PET-OMAD-S (machine-learned potential) predicts that In<sub>5</sub>S<sub>2</sub>SeTe<sub>2</sub> (R-3m, #166) has a minimum optical phonon frequency ω<sub>min</sub> at the Γ point (imaginary modes negative) of 36.65 1/cm.
PET-OMat-S (machine-learned potential) predicts that AgIn<sub>2</sub>Ni<sub>2</sub> (P3m1, #156) has a minimum optical phonon frequency ω<sub>min</sub> at the Γ point (imaginary modes negative) of 89.30 1/cm.
PET-OMat-S (machine-learned potential) predicts that BiGeLiTe<sub>3</sub> (P3m1, #156) has a minimum optical phonon frequency ω<sub>min</sub> at the Γ point (imaginary modes negative) of 48.27 1/cm.
DFT-PBEsol predicts that Co<sub>4</sub>Ga<sub>3</sub>Ta (I4/mmm, #139) has a minimum optical phonon frequency ω<sub>min</sub> at the Γ point (imaginary modes negative) of 146.1 1/cm.